First-principles data

[r²SCAN] RhNdSi₂ (010) surface (Cmcm), outermost layer Rh, subsurface 2 Si: workfunction = 4.30 eV
[r2SCAN with HSE06 band edges] GaAgS₂ (Pna2₁), Ga_S center, Wyckoff position 4a (0.1, 0.14, 0.61) (remark: further charges may be stable): free-to-bound emission linewidth at 300 K (hole capture in charge state 0) = 0.30 eV
[r2SCAN with HSE06 band edges] 4H-SiC (P6₃mc), H_C center, 2a site, fractional coordinates 0, 0, 0.19, growth limit where the defect forms most readily (remark: further charges may be stable): formation energy at the VBM for charge state -3 = 14.91 eV
[HSE] Er3CuSnS7 (P63), tin on the erbium site (remark: further charges may be stable; 4f levels left out): ε(-/+) − E_v = 0.71 eV, E_c − ε(-/+) = 1.77 eV
[r2SCAN with HSE06 band edges] TmRbP₄O₁₂ (P2₁/c), Cl_O center, 4e site at (0.16, 0.71, 0.1), most favorable growth conditions for the defect: formation energy with the Fermi level at midgap = 1.62 eV
[r2SCAN with HSE06 band edges] SnSrSi₃O₉ (P-6c2), Sb_Sn center: free-to-bound emission linewidth at 300 K (hole capture in charge state -1) = 0.81 eV
[r²SCAN] Ga₃Zr₂ (Fdd2), dilute Si solute (remark: it replaces Ga; with a chemical potential of -0.53 eV for the replaced atom): E_sol relative to the pure solute element = -0.76 eV
[HSE] Lu₀.₁₂₅Sc₀.₈₇₅VO₄ (I4₁/amd), random alloy: calculated SOC-corrected band gap = 4.19 eV, calculated bowing parameter b of the energy gap = 0.09 eV
[r²SCAN] NiLaP (P6₃/mmc), V_P⁰ center, at the P-rich extreme: ΔE_f without atomic relaxation = 4.69 eV, change in net magnetisation = 0.0 μB
[r2SCAN with HSE06 band edges] orthorhombic perovskite AlScO₃, Cl_O center, Wyckoff position 4c at (0.46, 0.25, 0.62), growth conditions giving the defect its lowest formation energy (remark: further charges may be stable): formation energy with the Fermi level at midgap = 2.50 eV
[r2SCAN with HSE06 band edges] Zn₂MgN₂ (P-3m1), Li_Zn center: ε(-/0) − E_v = 0.01 eV, E_c − ε(-/0) = 1.44 eV
[HSE] Mg2(BO3)F (Pnma), F on O's site, site 4c at 0.03 0.25 0.86: ε(-/+) − E_v = 4.77 eV, E_c − ε(-/+) = 1.77 eV